According to r2SCAN + SOC, electrons in BaCdSbF [P4/nmm] (remark: The undoped crystal's own electrons and holes change the coefficient by 10 μV/K or more up to 10¹⁸ per cm³ at 600 K and up to 10¹⁹ at 900 K, and the second set's often at heavier doping and lower temperature too. Those values hang on the gap, and on giving electrons and holes the same relaxation time. r2SCAN usually makes a gap too narrow. HSE06 gives these bands a gap of 0.65 eV) has a highest power factor over relaxation time (300 K) of 4.6 ×10¹⁰ W/(m K² s), a highest power factor over relaxation time (600 K) of 10 ×10¹⁰ W/(m K² s) and a highest power factor over relaxation time (900 K) of 15 ×10¹⁰ W/(m K² s).
According to r2SCAN + SOC, electrons in the conduction band of Ga$_{2}$GeS [I-42d, tetragonal] has a highest power factor over relaxation time (300 K) of 10 ×10¹⁰ W/(m K² s), a highest power factor over relaxation time (600 K) of 37 ×10¹⁰ W/(m K² s) and a highest power factor over relaxation time (900 K) of 73 ×10¹⁰ W/(m K² s).
At the HSE06 + SOC level, hole-type charge carriers in Sr$_{2}$MgWN$_{4}$ [Pmmn, orthorhombic] shows a highest power factor over relaxation time (300 K) of 18 ×10¹⁰ W/(m K² s), a highest power factor over relaxation time (600 K) of 41 ×10¹⁰ W/(m K² s) and a highest power factor over relaxation time (900 K) of 53 ×10¹⁰ W/(m K² s).
According to r2SCAN + SOC, hole-type charge carriers in Al$_{2}$GeTe [I-42d, tetragonal] has a highest power factor over relaxation time (with a coefficient of at least 100 microvolt per K, 300 K) of 9.2 ×10¹⁰ W/(m K² s).
At the HSE06 + SOC level, holes in Ag2GeSe2S [Cmc21] shows a highest power factor over relaxation time (with a coefficient of at least 100 microvolt per K, 600 K) of 20 ×10¹⁰ W/(m K² s).
According to r2SCAN + SOC, electrons in the conduction band of SrCaGeS$_{4}$ [P2$_{1}$/m, monoclinic] has a highest power factor over relaxation time (300 K) of 12 ×10¹⁰ W/(m K² s), a highest power factor over relaxation time (600 K) of 26 ×10¹⁰ W/(m K² s) and a highest power factor over relaxation time (900 K) of 36 ×10¹⁰ W/(m K² s).
At the HSE06 + SOC level, electrons in the conduction band of CaZnSi$_{2}$O$_{6}$ clinopyroxene shows a highest power factor over relaxation time (300 K) of 2.7 ×10¹⁰ W/(m K² s), a highest power factor over relaxation time (600 K) of 7.5 ×10¹⁰ W/(m K² s) and a highest power factor over relaxation time (900 K) of 13 ×10¹⁰ W/(m K² s).
At the HSE06 + SOC level, hole-type charge carriers in BaMg$_{3}$TiN$_{4}$ [Cm, monoclinic] shows a highest power factor over relaxation time (with a coefficient of at least 100 microvolt per K, 300 K) of 10 ×10¹⁰ W/(m K² s).